compound; theory; remark; Ta-C distance in the transition state (breaking bond) [Å]; magnitude of the transition state's imaginary frequency (rigid slab) [cm-1]; net Bader charge on the adsorbate in the transition state [e]; zero-point correction to the forward barrier [eV]
Ta(CH3C(CH2)CH3)Cl4* → TaCl4* + CH3C(CH2)CH3* on the Al-terminated Al3Ta(110) surface; rev-vdW-DF2; -; 2.38; 243; -1.59; 0.00
reaction TaH2(Cp)* → TaH2* + (Cp)* on N-terminated ε-TaN(10-11); rev-vdW-DF2; "a much lower path may exist; DFT didn't follow the whole path"; 3.30; 40; -0.15; -0.11